ordered Sc$_{0.75}$In$_{0.25}$N (space group I4/mmm, #139), mercury on the indium site (HgIn), 1 out of 4 by PBE -> substitution energy 2.99 eV